Simulation summary

| Formula | Space group | Case | Method | Remark | ΔE_sub [eV] |
|---|---|---|---|---|---|
| ordered Sn0.4Si0.1Ge0.5 | Cm | Sb substituting for Sn (site 2 of 4), 1 out of 12 | HSE06 hybrid DFT | - | 0.69 |
| magnesium orthovanadate | R-3m | Nb substituting for vanadium, 1 out of 4 | r2SCAN meta-GGA | - | -0.66 |
| monoclinic HfO2 | P21/c | Ce substituting for Hf, 1 in 8 | PET-OMat-S (machine-learned potential) | - | 1.03 |
| V15Rh | Pm-3m | W substituting for vanadium (site 4 of 4), 1 out of 30 | r2SCAN meta-GGA | - | -0.04 |
| AgIn4AlTe8 | P-42m | Bi substituting for Te (next to 1 Ag and 2 In), 1 in 16 | GGA-PBEsol | - | 0.94 |
| RhPtGe2 | Pmn21 | Ag substituting for Rh, 1 out of 8 | r2SCAN meta-GGA | - | 1.93 |
| Y2FeIr4P3 | C222 | Co substituting for Ir (site 2 of 3), 1 out of 12 | GGA-PBEsol | - | 0.19 |
| Mg2PtSn | P4/mmm | Cu substituting for Pt, 1 out of 8 | MACE-MPA-0 (machine-learned potential) | - | 1.53 |
| PdNiIn4 | Fmmm | Mg substituting for In, 1 in 16 | MS-B86bl | doubtful: it includes the strain energy of another functional's geometry | -0.33 |
| Zn2SeTe | P-4m2 | Sb substituting for Se, 1 in 8 | GGA-PBEsol | - | 1.99 |
| Cs2SrSn2S4 | C2/m | Al substituting for Sn, 1 out of 6 | PBEsol+D3(BJ) | doubtful: it includes the strain energy of another functional's geometry | -0.50 |
| CsVCl6 | F-43m | Sn substituting for vanadium, 1 out of 4 | optPBE-vdW | - | 1.96 |
| Fe3IrSi4 | R3 | Al substituting for Si (next to 6 Fe, 1 Ir and 6 Si), 1 out of 16 | BEEF-vdW | - | 0.08 |
| Cu3Sn | I4/mmm | Ni substituting for Cu (site 2 of 2), 1 out of 24 | r2SCAN+rVV10 | - | -0.47 |
| ordered GeSe0.25Te0.75 | Cm | Br substituting for Se, 1 out of 4 | r2SCAN meta-GGA | - | 0.64 |
| coesite (silica) | - | Se substituting for Si (site 2 of 2), 1 out of 8 | DFT-LDA | doubtful: it includes the strain energy of another functional's geometry | 9.51 |